Calculated properties

Q: What does r²SCAN give for TiCo2Al5 (space group P2/m, monoclinic)?
A: The mean distance from the Co site to its 12 nearest neighbours is 2.687 Å.

Q: What does GGA-PBEsol give for Co2Pd2Ni3 (space group C2/m, monoclinic)?
A: The mean distance from the Co site to its 12 nearest neighbours is 2.550 Å.

Task: estimate the GGA-PBEsol result for Fe2Pt3Co2 (space group C2/m, monoclinic).
Answer: mean distance from the Co site to its 12 nearest neighbours 2.635 Å

Task: estimate the r²SCAN result for CoAu6In2 (space group C2/m, monoclinic).
Answer: mean distance from the Co site to its 12 nearest neighbours 2.896 Å

Task: estimate the GGA-PBEsol result for NbFe2Co8 (space group C2/m, monoclinic).
Answer: mean distance from the Co site to its 12 nearest neighbours 2.496 Å